Computed values

crystal	system	functional	remark	shift of the defect formation energy on +1.5% hydrostatic volume change, q = -1, Fermi level pinned at the valence band maximum [meV]	change in defect formation energy at +2% biaxial strain in the (001) plane for charge state -1, with the Fermi level at the VBM [meV]	change in defect formation energy at +1% strain under uniaxial stress along [100] for charge state -1, most favorable orientation, Fermi level at the VBM [meV]
zircon-type HfSiO4	boron-yttrium pair (B(Si)–Y(Hf)), lowest-energy structure taken separately for each charge	HSE06	the supercell may bias an open shell's anisotropy; a charge isn't stable at this strain; not checked against measurements	-66	-143	-38